Computed values

Crystal & Space group & Case & Theory & Remark & Result & lab value \\
\hline
ZrS3 & P21/m & -1.2% biaxial strain in the (001) plane & DFT-LDA & - & computed minimum vertical band gap 0.941 eV & unstrained ZrS3 (ZrSe3 type, P21/m): smallest direct gap 2.57 eV (single crystal, E perpendicular to b, optical absorption) \\
monoclinic RbTlCuAuI₄ & C2, monoclinic & - & r2SCAN meta-GGA & - & average volume per atom 39.9 Å³/atom & - \\
cubic MgCd₃Se₄ & P-43m, cubic & - & LAK & - & average volume per atom 29.4 Å³/atom & - \\
ZrHf2TaN4 & P2/m & on the lattice of ZrTi2TaN4 & r2SCAN meta-GGA & - & DOS within ~0.2 eV of EF 0.307 states/eV per atom & - \\
tetragonal Zr₄AlSn & I422, tetragonal & - & PET-OMat-S (machine-learned potential) & - & E_f -0.40 eV/atom & - \\
orthorhombic Ti₃MoSi₂Ge₂ & Pmm2, orthorhombic & - & DFT (PBEsol) & - & lattice parameter along the a axis 3.018 Å; lattice parameter b 8.179 Å; unit-cell edge length c 4.878 Å; crystallographic density Dx 6.081 g/cm3; mean NN distance 2.631 Å & - \\
wurtzite CdSe & P6₃mc, hexagonal & -2.25% uniaxial strain along [11-20] & MACE-MPA-0 (machine-learned potential) & - & elastic strain energy 1.779 meV atom⁻¹; uniaxial tensile stress (negative in compression) -0.840 GPa & - \\
trigonal TiSiC₂ & P3m1, trigonal & at 9 GPa & DD-r²SCANH & - & computed minimum vertical band gap 1.510 eV & - \\
Ga2AlAs3 & C222 & - & DD-RSH-CAM & - & computed minimum vertical band gap 1.824 eV & - \\
monoclinic K₂ScSbTe₃S & Pm, monoclinic & -1.2% uniaxial strain along [001] & HSE06 hybrid DFT & - & computed minimum vertical band gap 2.015 eV & - \\
monoclinic Mg₅NbO₆ & C2/m, monoclinic & - & MACE-MPA-0 (machine-learned potential) & without LO-TO splitting & highest Γ-point phonon frequency 570 1/cm & - \\
B1 HfC & - & +0.5% uniaxial strain along [110] & r2SCAN meta-GGA & - & computed energy gap 0.00 eV & - \\
Ba2Zn2Sb2O & P63/mmc & - & AM05+U & - & mh* (harmonic average over directions) 0.111 m_e & - \\
trigonal In₃GaAl₂N₆ & P3m1, trigonal & +1.2% biaxial strain in the (0001) plane & HSE06 hybrid DFT & without LO-TO splitting & highest Γ-point phonon frequency 804 1/cm & - \\
monoclinic SbTeSe & C2/m, monoclinic & - & DFT (PBEsol) & without LO-TO splitting & highest Γ-point phonon frequency 206 1/cm & - \\
monoclinic Cd₃Au₃Ag₂ & C2/m, monoclinic & - & r2SCAN meta-GGA & doubtful: two programs disagree under PBEsol & mean NN distance 2.904 Å & - \\
tetragonal TaWN & P4/nmm, tetragonal & - & HSE06 hybrid DFT & - & C33 609.2 GPa; C44 168.7 GPa; Poisson's ratio (Voigt–Reuss–Hill average) 0.256; longitudinal sound velocity vl (polycrystalline) 6.062 km s⁻¹; shear sound speed (polycrystalline) 3.474 km s⁻¹; θD from elastic constants 497.6 K & - \\
rhombohedral NaScCu₂Cl₆ & R-3, rhombohedral & - & AM05 & - & E_f -1.47 eV/atom & - \\
cubic Nb₆NiGa & Pm-3, cubic & - & DFT (PBEsol) & - & average volume per atom 16.3 Å³/atom & - \\
monoclinic Al₂SnGeSe₃S & Cm, monoclinic & - & PET-MAD-S 1.6 (machine-learned potential) & - & G_Hill 19.79 GPa; polycrystalline Young's modulus (Hill) 49.45 GPa; max. Γ phonon freq. (computed cell) 453.0 1/cm; Poisson's ratio (Voigt–Reuss–Hill average) 0.249; longitudinal sound velocity vl (polycrystalline) 3.689 km s⁻¹; shear sound speed (polycrystalline) 2.131 km s⁻¹ & - \\
monoclinic InB₃Sb₂As₂ & Cm, monoclinic & - & PET-OMAD-S (machine-learned potential) & - & frequency of the lowest Γ-point optical mode (negative values denote imaginary frequencies) 55.81 1/cm & - \\
tetragonal SrMgO₂ & I4₁/amd, tetragonal & - & DFT (PBEsol) & - & E_f -2.59 eV/atom & - \\
L12 CrNi₃ & - & +2% uniaxial strain along [001] & r2SCAN meta-GGA & - & average volume per atom 11.0 Å³/atom & - \\
tetragonal Pb₅S₂Se₃ & I4/mmm, tetragonal & - & r²SCAN50 & - & computed minimum vertical band gap 2.501 eV & - \\